Simulation summary

r2SCAN with a full core hole predicts that the mean spectrum of 8 random O atoms in amorphous indium gallium zinc oxide with an atomic ratio of In:Ga:Zn = 5:1:3 (quenched structure 3, no defects, broadening of 1 eV, energy axis shifted so the ZnO peak matches experiment) (remark: not checked against measurements; a learned potential made the glass) has an O K-edge peak absorption cross section (single peak) of 0.93 Mb. r2SCAN with half a core hole predicts that the mean spectrum of 8 random O atoms in amorphous oxide of In and Ga in the atomic ratio 3:1 (quenched structure 1, no defects, broadening of 1 eV, energy axis shifted so the ZnO peak matches experiment) (remark: not checked against measurements; a learned potential made the glass) has an O K-edge σ_abs at peak 1 of 2 of 0.99 Mb and an O K-edge absorption cross section at the 2nd of 2 peaks of 0.93 Mb. r2SCAN with half a core hole gives an O atom (neighbours Zn at 2.04 Å (which has 4 O), Zn at 2.07 Å (4 O), In at 2.15 Å (5 O), In at 2.21 Å (6 O); 2.74 Å from the defect) at an O vacancy (charge 0; the missing O was bonded to 2 In and 2 Zn; nearest metals Zn at 1.6 Å, In at 2.0 Å, Zn at 2.1 Å, In at 2.3 Å and Zn at 3.4 Å) in amorphous oxide of In and Zn in the atomic ratio 1:1 (spectral broadening 1 eV, measured ZnO peak used as the energy calibration standard) (remark: not checked against measurements; a learned potential made the glass; it may ionize in a larger cell) an O K-edge σ_abs at peak 1 of 2 of 0.85 Mb and an O K-edge absorption cross section at the 2nd of 2 peaks of 1.10 Mb. r2SCAN with a full core hole predicts that an O atom (neighbours Ga at 1.84 Å (which has 5 O), Ga at 1.85 Å (4 O), Zn at 1.91 Å (4 O)) in amorphous InGaZnO4 (defect-free, quenched sample 7, 1 eV broadening, energy scale calibrated to ZnO's measured peak) (remark: not checked against measurements; a learned potential made the glass) has an O K-edge σ_abs at peak 1 of 2 of 1.36 Mb and an O K-edge absorption cross section at the 2nd of 2 peaks of 1.21 Mb. r2SCAN with a full core hole predicts that an O atom (neighbours Ga at 1.83 Å (which has 5 O), Zn at 1.94 Å (5 O), Zn at 2.10 Å (5 O), In at 2.17 Å (6 O)) in amorphous In-Ga-Zn oxide (In:Ga:Zn = 4:1:1) (defect-free, quenched sample 2, 1 eV broadening, energy scale calibrated to ZnO's measured peak) (remark: not checked against measurements; a learned potential made the glass) has an O K-edge σ_abs at peak 1 of 3 of 0.88 Mb, an O K-edge absorption cross section at the 2nd of 3 peaks of 0.80 Mb and an O K-edge NEXAFS cross section at the 3rd of 3 maxima of 0.90 Mb. r2SCAN with half a core hole predicts that an O atom (neighbours Ga at 1.90 Å (which has 5 O), Ga at 1.93 Å (5 O), Zn at 1.95 Å (4 O), In at 2.28 Å (6 O)) in amorphous indium gallium zinc oxide with an atomic ratio of In:Ga:Zn = 4:2:3 (quenched structure 1, no defects, broadening of 1 eV, energy axis shifted so the ZnO peak matches experiment) (remark: not checked against measurements; a learned potential made the glass) has an O K-edge σ_abs at peak 1 of 2 of 1.05 Mb and an O K-edge absorption cross section at the 2nd of 2 peaks of 1.15 Mb. r2SCAN with a full core hole predicts that an O atom (neighbours Ga at 1.90 Å (which has 5 O), Zn at 1.91 Å (4 O), Zn at 2.01 Å (5 O), Zn at 2.22 Å (4 O)) in amorphous indium gallium zinc oxide with an atomic ratio of In:Ga:Zn = 1:3:6 (quenched structure 4, no defects, broadening of 1 eV, energy axis shifted so the ZnO peak matches experiment) (remark: not checked against measurements; a learned potential made the glass) has an O K-edge σ_abs at peak 1 of 3 of 1.18 Mb, an O K-edge absorption cross section at the 2nd of 3 peaks of 0.66 Mb and an O K-edge NEXAFS cross section at the 3rd of 3 maxima of 0.73 Mb. r2SCAN with half a core hole predicts that an O atom (neighbours Ga at 1.91 Å (which has 4 O), Ga at 1.94 Å (4 O), Zn at 2.16 Å (4 O), In at 2.31 Å (5 O)) in amorphous indium gallium zinc oxide with an atomic ratio of In:Ga:Zn = 2:1:1 (quenched structure 1, no defects, broadening of 1 eV, energy axis shifted so the ZnO peak matches experiment) (remark: not checked against measurements; a learned potential made the glass) has an O K-edge σ_abs at peak 1 of 2 of 0.98 Mb and an O K-edge absorption cross section at the 2nd of 2 peaks of 1.16 Mb. r2SCAN with half a core hole predicts that an O atom (neighbours Ga at 1.79 Å (which has 4 O), Ga at 1.88 Å (3 O), Zn at 2.03 Å (6 O); 2.68 Å from the defect) at an O vacancy (charge 0; the missing O was bonded to 1 In and 2 Ga; nearest metals Ga at 1.2 Å, In at 1.9 Å, Ga at 2.1 Å, Ga at 3.3 Å and Zn at 3.4 Å) in amorphous In-Ga-Zn oxide (In:Ga:Zn = 2:1:2) (1 eV broadening, energy scale calibrated to ZnO's measured peak) (remark: not checked against measurements; a learned potential made the glass; it may ionize in a larger cell) has an O K-edge σ_abs at peak 1 of 2 of 1.06 Mb and an O K-edge absorption cross section at the 2nd of 2 peaks of 0.68 Mb. r2SCAN with a full core hole gives an O atom (neighbours Ga at 1.83 Å (which has 4 O), Zn at 1.98 Å (4 O), In at 2.14 Å (5 O)) in amorphous indium gallium zinc oxide with an atomic ratio of In:Ga:Zn = 1:1:4 (quenched structure 3, no defects, broadening of 1 eV, energy axis shifted so the ZnO peak matches experiment) (remark: not checked against measurements; a learned potential made the glass) an O K-edge σ_abs at peak 1 of 5 of 0.94 Mb, an O K-edge absorption cross section at the 2nd of 5 peaks of 1.00 Mb, an O K-edge NEXAFS cross section at the 3rd of 5 maxima of 0.87 Mb, an O K-edge XAS intensity at the top of peak 4 of 5 (as a cross section) of 0.46 Mb and an O K-edge XAS intensity at the top of peak 5 of 5 (as a cross section) of 0.45 Mb. LAK with a full core hole on r2SCAN geometries predicts that an O atom (neighbours Zn at 1.94 Å (which has 4 O), Zn at 2.02 Å (5 O), Zn at 2.03 Å (4 O), Zn at 2.07 Å (4 O)) in amorphous oxide of In and Zn in the atomic ratio 1:3 (quenched structure 2, no defects, broadening of 1 eV, energy axis shifted so the ZnO peak matches experiment) (remark: not checked against measurements; a learned potential made the glass) has an O K-edge σ_abs at peak 1 of 3 of 1.32 Mb, an O K-edge absorption cross section at the 2nd of 3 peaks of 0.42 Mb and an O K-edge NEXAFS cross section at the 3rd of 3 maxima of 0.47 Mb. LAK with a full core hole on r2SCAN geometries gives an O atom (neighbours Ga at 1.87 Å (which has 4 O), In at 2.11 Å (5 O), In at 2.22 Å (5 O)) in amorphous indium gallium zinc oxide with an atomic ratio of In:Ga:Zn = 10:1:1 (quenched structure 1, no defects, broadening of 1 eV, energy axis shifted so the ZnO peak matches experiment) (remark: not checked against measurements; a learned potential made the glass) an O K-edge σ_abs at peak 1 of 3 of 1.05 Mb, an O K-edge absorption cross section at the 2nd of 3 peaks of 0.86 Mb and an O K-edge NEXAFS cross section at the 3rd of 3 maxima of 0.47 Mb. r2SCAN with half a core hole predicts that an O atom (neighbours In at 2.09 Å (which has 6 O), In at 2.09 Å (5 O), In at 2.23 Å (5 O); 3.59 Å from the defect) at an O vacancy (charge +2; the missing O was bonded to 3 In; nearest metals In at 2.5 Å, In at 2.9 Å, In at 3.2 Å, In at 3.6 Å and In at 3.8 Å) in a-In2O3 (spectral broadening 1 eV, measured ZnO peak used as the energy calibration standard) (remark: not checked against measurements; a learned potential made the glass; includes a lasting rearrangement of the glass) has an O K-edge σ_abs at peak 1 of 4 of 1.23 Mb, an O K-edge absorption cross section at the 2nd of 4 peaks of 0.74 Mb, an O K-edge NEXAFS cross section at the 3rd of 4 maxima of 0.72 Mb and an O K-edge XAS intensity at the top of peak 4 of 4 (as a cross section) of 0.44 Mb. LAK with a full core hole on r2SCAN geometries gives an O atom (neighbours Ga at 1.85 Å (which has 4 O), Ga at 1.85 Å (4 O), Ga at 2.04 Å (6 O); 2.68 Å from the defect) at an O vacancy (charge +2; the missing O was bonded to 2 In and 1 Ga; nearest metals In at 2.4 Å, Ga at 2.6 Å, Ga at 2.8 Å, In at 3.0 Å and Ga at 3.2 Å) in amorphous indium gallium zinc oxide with an atomic ratio of In:Ga:Zn = 1:2:1 (spectral broadening 1 eV, measured ZnO peak used as the energy calibration standard) (remark: not checked against measurements; a learned potential made the glass) an O K-edge σ_abs at peak 1 of 3 of 1.36 Mb, an O K-edge absorption cross section at the 2nd of 3 peaks of 0.57 Mb and an O K-edge NEXAFS cross section at the 3rd of 3 maxima of 0.56 Mb. LAK with a full core hole on r2SCAN geometries predicts that an O atom (neighbours In at 2.05 Å (which has 5 O), In at 2.25 Å (5 O), In at 2.27 Å (5 O), In at 2.32 Å (6 O)) in amorphous indium gallium zinc oxide with an atomic ratio of In:Ga:Zn = 3:1:1 (quenched structure 1, no defects, broadening of 1 eV, energy axis shifted so the ZnO peak matches experiment) (remark: not checked against measurements; a learned potential made the glass) has an O K-edge σ_abs at peak 1 of 3 of 1.12 Mb, an O K-edge absorption cross section at the 2nd of 3 peaks of 0.82 Mb and an O K-edge NEXAFS cross section at the 3rd of 3 maxima of 0.41 Mb. r2SCAN with half a core hole predicts that an O atom (neighbours Zn at 1.91 Å (which has 4 O), Zn at 1.91 Å (4 O), In at 2.04 Å (5 O)) in amorphous indium gallium zinc oxide with an atomic ratio of In:Ga:Zn = 5:1:6 (quenched structure 3, no defects, broadening of 1 eV, energy axis shifted so the ZnO peak matches experiment) (remark: not checked against measurements; a learned potential made the glass) has an O K-edge σ_abs at peak 1 of 2 of 1.10 Mb and an O K-edge absorption cross section at the 2nd of 2 peaks of 0.53 Mb. r2SCAN with a full core hole predicts that an O atom (neighbours Ga at 1.96 Å (which has 5 O), In at 2.04 Å (5 O), In at 2.20 Å (5 O), In at 2.24 Å (6 O)) in amorphous In-Ga-Zn oxide (In:Ga:Zn = 3:1:2) (defect-free, quenched sample 4, rearranged to a lower form, 1 eV broadening, energy scale calibrated to ZnO's measured peak) (remark: not checked against measurements; a learned potential made the glass) has an O K-edge σ_abs at peak 1 of 2 of 0.98 Mb and an O K-edge absorption cross section at the 2nd of 2 peaks of 0.78 Mb. r2SCAN with a full core hole gives an O atom (neighbours Zn at 1.88 Å (which has 4 O), Zn at 1.95 Å (4 O), In at 2.12 Å (5 O)) in amorphous indium gallium zinc oxide with an atomic ratio of In:Ga:Zn = 1:3:2 (quenched structure 2, no defects, broadening of 1 eV, energy axis shifted so the ZnO peak matches experiment) (remark: not checked against measurements; a learned potential made the glass) an O K-edge σ_abs at peak 1 of 5 of 0.80 Mb, an O K-edge absorption cross section at the 2nd of 5 peaks of 0.62 Mb, an O K-edge NEXAFS cross section at the 3rd of 5 maxima of 0.75 Mb, an O K-edge XAS intensity at the top of peak 4 of 5 (as a cross section) of 0.71 Mb and an O K-edge XAS intensity at the top of peak 5 of 5 (as a cross section) of 0.46 Mb. r2SCAN with half a core hole predicts that an O atom (of a hydroxyl; neighbours Ga at 1.92 Å (which has 5 O), In at 2.21 Å (6 O), In at 2.52 Å (6 O); H at 0.969 Å; 0.97 Å from the defect) at interstitial H (charge +1; as a hydroxyl; nearest metals Ga at 2.4 Å, In at 2.6 Å, Ga at 2.9 Å, In at 3.0 Å and In at 3.2 Å) in amorphous oxide of In and Ga in the atomic ratio 1:1 (spectral broadening 1 eV, measured ZnO peak used as the energy calibration standard) (remark: not checked against measurements; a learned potential made the glass) has an O K-edge σ_abs at peak 1 of 3 of 1.29 Mb, an O K-edge absorption cross section at the 2nd of 3 peaks of 1.15 Mb and an O K-edge NEXAFS cross section at the 3rd of 3 maxima of 0.52 Mb.